Compound & System & Functional & Electron work function [eV] \\
\hline
MnFe$_{6}$Al$_{5}$ & (010)-oriented film, about 12 Å thick ({110} on the underlying cubic axes), with Ga for the outermost Al & DFT (LDA) & 4.82 \\